The recoil ejection of F from the surface of AlN(10-10):F,H (F on each top Al, H on each top N) (kick along the outward normal to the F atom, which has 1 F-Al bond to the surface and is outermost, 0.93 nm² cell at 0 K) was studied in r2SCAN molecular dynamics (remark: not checked against measurements), where its estimated final outward KE of ejected F following a recoil of 7.99 eV equals 0.20 eV and its estimated final outward KE of ejected F following a recoil of 10.34 eV equals 2.79 eV.